RPBE at r2SCAN's lattice run on β-gallium oxide (C2/m), F_O–Be_Ga pair, charge 0, at a 4-fold site of Ga and a 3-fold site of O, Cs symmetry finished: mean Be–O distance (defect Be to 3 O neighbours) = 1.605 Å, mean F–Ga distance (defect F to 2 Ga neighbours) = 2.105 Å
r2SCAN+rVV10 run on otherwise H-terminated Si(001)-2×1, band of the antisymmetric deformation of GeH3 bonded to Ge (mixed with the antisymmetric deformation of GeH3 bonded to Si; 2 modes per cell) at the reacting site after the step Ge2H6(g) → GeH3* + GeH3* (at the two atoms of one dimer (bare Si and bare Ge)), 2.4 nm² per periodic cell (remark: the product may have lower forms) finished: harmonic vibrational frequency (intensity-weighted average) = 877 cm^-1, harmonic wavenumber ν̃ of the deuterated analogue (D instead of H) = 623 cm^-1
LAK on r2SCAN geometries run on amorphous gallium zinc oxide with an atomic Ga:Zn ratio of 1:5, O atom (bonded to 1 Ga and 2 Zn at 1.87 to 1.95 Å), defect-free, melt-quenched sample 7 (remark: such values missed their lab check; a learned potential made the glass) finished: ¹⁷O QCC (C_Q) = 4.32 MHz
r2SCAN+rVV10 run on amorphous Si₄₀O₄₀N₁₈C₁₀H₁₄ cell representing SiOCN with 11 at.% H, reaction Si-O + HBr → Si-Br + H-O of one molecule with one Si-O bond, local geometry of one site selected for a low transition state: Si–O 1.63 Å, Si–O–Si 156°, 4 O nearest neighbours at the attacked Si, 2 Si at the leaving O (remark: barely checked against measurements; the glass is a bond-switching model; probably about 0.2 eV too low, to judge by coupled cluster on molecules) finished: transition-state energy relative to the gas-phase molecule and pristine glass = 0.46 eV, activation energy E_a from the lowest-energy pre-reaction state at the bond = 1.05 eV
PBEsol on HSE06 geometries run on α-alumina, Ge_Al–Ga_Al pair, charge 0, spin 1/2, about C3 symmetry, nucleus: Al with 6 O at 1.84 to 1.98 Å, 2.85 Å from the atom with the most spin, mean of 3 alike (remark: this charge is never the stable one; the isotropic part lacks core polarization) finished: isotropic ²⁷Al HFCC = -3.68 MHz, ²⁷Al dipolar hyperfine coupling b (A_∥ = a_iso + 2b) = 0.43 MHz
r2SCAN+rVV10//rev-vdW-DF2 run on loss of CO from adsorbed Co(CO)₃(NO), giving Co(CO)₂(NO)* and CO*, on Si-terminated CoSi₂(111) already carrying 2.7 N(CH₃)₂ per nm², slab cell with a surface area of 1.12 nm² (remark: the same calculation in rev-vdW-DF2 missed its lab check on clean surfaces' barriers; any barrier to entering the layer is left out; DFT didn't follow the whole path) finished: apparent activation energy relative to the gas-phase reactant = -0.32 eV
CCSD(T)//ωB97X-D3(BJ) run on dissociative electron capture by gaseous TiCl₃(OAc) to form the TiCl₃⁻ anion and neutral OAc (remark: not checked against measurements; some of this molecule's thresholds have a large triples correction) finished: 0 K thermochemical threshold energy = 2.37 eV
r2SCAN with semicore states run on amorphous indium gallium zinc oxide with an atomic ratio of In:Ga:Zn = 3:2:1, O atom (bonded to 1 In, 1 Ga and 1 Zn at 1.84 to 2.05 Å), defect-free, melt-quenched sample 5 (remark: such values missed their lab check; a learned potential made the glass) finished: ¹⁷O QCC (C_Q) = 5.42 MHz
r2SCAN+rVV10 run on α-cristobalite SiO₂(101) with 4.9 single Si-OH groups per nm², reaction O-Mg(EtCp)* + O3 → O-Mg(EtCpO3)* (oxidant's insertion; following O-H* + Mg(EtCp)2 → O-Mg(EtCp)* + EtCpH; the grafted Mg is bonded to one O and one OH of the surface), in-plane supercell area 1.63 nm² finished: zero-point vibrational energy (ZPVE) correction to the barrier height, measured from the adsorbed state = 0.01 eV, ΔE_ZPE of the TS with respect to the separated reactants = 0.05 eV, zero-point correction to E_ads before reaction = 0.03 eV, ZPE correction to the reaction energy, separated reactants → product = 0.12 eV
G0W0@ωB97X-D3(BJ)//ωB97X-D3(BJ) run on gaseous Au(NH3), name: amminegold (remark: not checked against measurements) finished: E_B of occupied level 7 (numbered from the HOMO, degenerate levels grouped) = 13.7 eV, E_B of occupied level 8 (numbered from the HOMO, degenerate levels grouped) = 18.0 eV, E_B of occupied level 9 (numbered from the HOMO, degenerate levels grouped) = 28.9 eV
DD-r2SCAN run on HfSiO4 (I41/amd), F on O's site, net spin 1 μB at charge 0 and 0 μB at charge -1 (remark: one charge is never the lowest (negative U)) finished: offset ΔQ of the potential energy curve minima for charge states 0 and -1 = 2.50 amu^½ Å, peak atomic displacement for the 0/-1 charge-state pair = 0.18 Å
hybrid DFT (HSE06) run on interstitial H near the Ge(001)/GeO₂ interface, site in a-GeO₂ at 0.3 Å from interface no. 1, bound to 1 O in the +1 state and to 1 Ge in the -1 state (remark: one site in one model; includes a wider rearrangement of the stack; the H stays a proton, with its electrons on the stack's own atoms; not converged with the cell's size; this method missed its lab check) finished: defect effective U parameter centered on charge state 0 = -1.29 eV
PBEsol on r2SCAN+rVV10 geometries run on polar o-phase (Pca21) ZrO₂ (001) film with 6 layers of metal ions and vacuum on both sides, polarization along c, 1×2 cell, OH⁻-capped positive face and H⁺-capped negative face with 2 of each per cell, 1 Nb replacing Zr and 1 N replacing O per 53 Å² cell, dopants in the outermost cation layer of the H⁺-capped face (remark: not checked against measurements) finished: niobium dissolution energy (monoclinic NbON in, monoclinic ZrO₂ out) = -0.587 eV per Nb
ωB97M-V/SMD//B3LYP-D4 run on formation of Si(OH)(CH₃)₂(CH₂CH₂CF₃) and SiH₃(OH) from Si(CH₃)₂(OSiH₃)(CH₂CH₂CF₃) and H₂O in aqueous solution, in pure water, 1 M undissociated molecules, continuum solvation only (remark: checked against only a few measurements) finished: Gibbs free energy of reaction at 25 °C = 9.0 kJ mol⁻¹, change in electronic energy on reaction = 23.0 kJ mol⁻¹
r2SCAN+rVV10 run on a bilayer of GaSe-type GaInS2 (S-Ga-In-S from the bottom) on PtSe2 in AbC AbbA stacking, sites lettered from the bottom, anions in capitals, strained to a common lattice (remark: not checked against measurements) finished: van der Waals gap (distance between facing atomic planes) = 3.060 Å, potential step ΔV (upper minus lower vacuum) = -283.2 mV, interlayer shear mode (SM) frequency for rigid layers = 16.1 cm^-1, rigid-layer compressional mode frequency = 23.9 cm^-1, sheet density of electrons donated by the lower layer to the upper layer = -3.65 ×10¹² cm⁻²
PBE0-D3(BJ)//ωB97X-D3(BJ) run on gas-phase reaction SiH(CH₃)₃ + HBr → SiBr(CH₃)₃ + H₂ finished: ΔH_rxn at 298 K = -99.5 kJ mol⁻¹
r2SCAN ΔSCF on r2SCAN+rVV10 geometries run on clean TiN(100) surface, C atom (bonded to 3 H and C; 4.3 Å above the adsorbate-free surface's top heavy atom) of intact adsorbed tBuCOOH, coverage 0.86 × 10¹⁴ cm⁻² (remark: not checked against measurements; at best metastable, as a reacted form is lower) finished: initial-state part of the C 1s shift (relative to C bonded to 3 H and C in gaseous tBuCOOH, a mean over 3 such atoms, after adding the adsorbate-free surface's work function) = -0.38 eV
r2SCAN+rVV10 run on monolayer NbOBr₂ (NbOI₂ type), at +2% strain along the metal-oxygen chain axis with the other axis held, uniform polarization reversal at fixed lattice (remark: not checked against measurements) finished: switching barrier = 76.07 meV per 8-atom cell
LAK on r2SCAN geometries run on amorphous In-Ga-Zn oxide (In:Ga:Zn = 10:1:1), O atom (bonded to 3 In at 2.06 to 2.10 Å), defect-free, quenched sample 7 (remark: such values missed their lab check; a learned potential made the glass) finished: ¹⁷O QCC (C_Q) = 4.22 MHz
LDA on r2SCAN+rVV10 geometries run on a shorted capacitor of polar (Pca21) Hf0.5Zr0.5O2 (001) between Mo(110) electrodes, 8 cation planes thick, ordered alloy, bcc Mo strained to fit the film, single domain, polarization counted from cubic fluorite, with Si in place of all the outermost cations at its top interface (remark: not checked against measurements; an interface reacted) finished: Δ[(φ_n,top + φ_n,bottom)/2] between polarization states (up − down) = -0.34 eV
PBEsol at r2SCAN's lattice run on gallium nitride, Beᵢ–P_N pair, charge +2, Cs symmetry, local vibrational mode: the 2nd highest of 6 (remark: may lie within the host's longitudinal optical band) finished: harmonic wavenumber ν̃ = 760 cm^-1
DFT-PBEsol run on Ir (Fm-3m), Sb on Ir's site at the 1/2⟨110⟩ edge dislocation, Burgers vector 1/2⟨110⟩, line along ⟨112⟩, glide plane (111), one defect per 9.4 Å of line (remark: the same calculation in r2SCAN missed its lab check in other metals) finished: defect–dislocation interaction energy, with attraction counted as positive = 1.74 eV
DFT (r2SCAN) run on polar orthorhombic (Pca21) ZrO2 with Al on 6.25% of the cation sites and Cl on 3.12% of the anion sites, stress-free, one quasi-random Zr30Al2O62Cl2 cell finished: mean strain-clamped static permittivity, electronic plus ionic = 27.2, clamped static relative permittivity along a (long axis) = 20.2, clamped static relative permittivity along b = 29.2, static dielectric constant parallel to the polarization axis c at constant strain = 32.1
LAK on r2SCAN geometries run on amorphous indium gallium oxide with an atomic In:Ga ratio of 3:1, In atom (bonded to 6 O; to 7 O without the defect; 2.53 Å from the defect) at an O vacancy (charge 0; the missing O was bonded to 2 In and 2 Ga; nearest metals Ga at 1.5 Å, Ga at 1.7 Å, In at 2.5 Å, In at 2.7 Å and In at 3.6 Å) (remark: such values missed their lab check, which had only other elements; a learned potential made the glass) finished: nuclear quadrupole interaction constant C_Q(¹¹⁵In) = 224 MHz
RPBE on r2SCAN geometries run on titanium (P6₃/mmc), point defect Sc_Ti (remark: not checked against measurements) finished: dissolution energy of Sc, referenced to bulk Sc = 0.25 eV
B3LYP-D4/C-PCM with no outer waters run on aqueous-phase [VO(C₃H₃O₄)(C₃H₄O₄)(OH)]+, distorted octahedral, singlet, ligand bound by 4 carboxyl O, protonated at carboxyl O ×3; ligand, in any protonation state: malonate finished: shortest V–O bond distance to the ligand's carboxyl O = 1.857 Å, maximum V–O(carboxyl) bond distance = 2.287 Å, bond distance between vanadium and the oxo oxygen = 1.564 Å, d(V–OH) = 1.765 Å
ωB97X-D3(BJ) run on gaseous Pt(CH3)2(NH2)Cp finished: electric dipole moment = 1.86 D
rev-vdW-DF2 run on β-Mo₂N, clean (001) surface, ordered monolayer of the carboxylic acid C9H18O2 (R-COOH → RCOO* + ½ H2, R = octyl), 5.54 × 10¹⁴ molecules/cm², 1 per cell (remark: not checked against measurements; r2SCAN+rVV10's magnetism here may be an artefact) finished: work function Φ of the uncoated substrate = 4.14 eV
r2SCAN-D4/SMD//B3LYP-D4 run on Si–Si bond oxidation by H₂O₂ in water (Si(OH)₃-Si(SiH₃)(GeH₃)₂ cluster model of SiGe), multistep oxidation in 1 M etchant with 3 extra explicit solvent waters (remark: this method missed its lab check) finished: maximum Gibbs energy rise from the reactants or any minimum to a later transition state at 25 °C = 55.5 kJ mol⁻¹, log10(k_Eyring/s⁻¹) per bond at 25 °C with 1 mol/L etchant = 3.1
DFT (r2SCAN) run on Ba/Nb co-doped tetragonal ZrO₂ (P42/nmc) with 3.12% Ba and 6.25% Nb on the cation sites, zero pressure, one Zr₂₉Nb₂BaO₆₄ SQS (remark: the same calculation in r2SCAN+rVV10 missed its lab check) finished: energy relative to the polar o-phase (Pca2_1) = 16.5 meV per formula unit
r2SCAN+rVV10//rev-vdW-DF2 run on Al(C₂H₅)₃ adsorbed on the mixed aluminum/rhodium-terminated (110) face of RhAl already carrying 15.8 aluminum adatoms per square nanometer, slab cell with a surface area of 1.01 nm² (remark: the same calculation in rev-vdW-DF2 missed its lab check on clean surfaces; the surface itself rearranges) finished: E_ad (negative = bound) = -1.39 eV, coverage-induced change in adsorption energy from the clean surface (positive if weaker) = 0.59 eV
binary-encounter-Bethe (BEB) theory on G0W0 levels//ωB97X-D3(BJ) run on gaseous MoOCl, name: chlorooxomolybdenum (remark: not checked against measurements) finished: electron-impact ionisation rate coefficient for Maxwellian electrons at kT = 2 eV = 3.3e-16 m³/s, electron-impact ionisation rate coefficient for Maxwellian electrons at kT = 3 eV = 2.5e-15 m³/s, electron-impact ionisation rate coefficient for Maxwellian electrons at kT = 5 eV = 1.5e-14 m³/s, electron-impact ionisation rate coefficient for Maxwellian electrons at kT = 10 eV = 7.4e-14 m³/s